Formula	Symmetry	Case	Theory	Result
HfSiO4	I4_1/amd	F-on-O substitution neighboring a La-on-Hf substitution (F_O–La_Hf), charge state 0, Cs symmetry	RPBE at r²SCAN's lattice	length of the defect's F-Si bond 1.651 Å
sinoite (Si2N2O)	-	F-on-O substitution neighboring a P-on-Si substitution (F_O–P_Si), C1-symmetric defect with net charge 0	r²SCAN	length of the defect's F-Si bond 1.585 Å; total spin moment m_spin 0 Bohr magnetons
HfO2(-111) (monoclinic, hydroxylated, 2.3 terminal OH nm⁻² + 2.3 bridging OH nm⁻²)	-	F atom (bonded to Si, and to Hf of the surface) of intact adsorbed SiF2, coverage = 0.76/nm2	r²SCAN+rVV10	fluorine–silicon bond length 1.69 Å; interatomic distance of the F-Hf bond (adsorbate to substrate) 2.46 Å; height along the surface normal, measured from the adsorbate-free slab's topmost heavy atom 0.7 Å
4H-SiC	P63mc	F on C's site next to N on C's site, 4H polytype, charge -1, C1 symmetry	RPBE at r²SCAN's lattice	minimum F-Si bond distance at the defect site 1.659 Å; average N–Si bond length over 2 bonds to the defect N 1.755 Å